Crystal & Symmetry & System & Functional & Remark & Result \\
\hline
IrSi & Pnma & Nb on Ir's site & r²SCAN & - & net Bader charge of niobium 1.31 e; Nb magnetic moment 0 μB; relaxation volume 5.4 Å^3; nearest Nb–Si separation 2.56 Å; nearest Nb–Ir separation 2.70 Å \\
Nb_i in amorphous Ru₈₀P₂₀ & - & relaxed from the largest voids, mean over sites & r²SCAN & a learned potential made the glass & Nb Bader charge at the local minimum 1.37 e; Nb Bader volume at the local minimum 12.2 Å^3; magnetic moment on Nb at its relaxed site 0 μB; minimum interatomic distance to Nb at its resting site 2.54 Å \\